[r2SCAN+rVV10] bare cubic TaN(100), distorted, surface Ta atom (bonded to 5 N, and to S of the adsorbate; 0.5 Å below the adsorbate-free surface's top heavy atom) beside reacted SOCl2 (split into OS (on Ta) and 2 × Cl (on Ta)), coverage 0.65 per nm² (remark: the thin slab distorts; the surface is metastable, as it has a lower form; other products may be lower): shortest Ta–N bond = 2.21 Å, longest Ta–N bond length = 2.33 Å, bond length between surface Ta and adsorbate S = 2.44 Å